Q: What does MACE-MPA-0 (machine-learned potential) give for Hf2LuKO6 (Pmm2)?
A: The atomic volume is 14.1 A^3/atom.

Task: estimate the AM05 result for W7Mo (C2/m) (+1.2% biaxial strain in the (001) plane).
Answer: D(E) averaged from about 0.2 eV below to about 0.2 eV above EF 0.487 states/eV per atom

Task: estimate the DFT (LDA) result for NaCl-type sodium hydride (+2.4% uniaxial strain along [001]).
Answer: effective mass of electrons 0.45 m_0

Q: What does DFT-PBEsol give for LiScN2F2 (P21/c)?
A: The density ρ is 2.830 g cm⁻³, the average distance from each atom to its closest neighbor is 1.788 Å, the cell parameter a is 5.096 Å, the cell parameter along the b axis is 5.030 Å, the lattice parameter c is 5.487 Å and the angle between the a and c axes of the conventional cell is 100.3 degrees.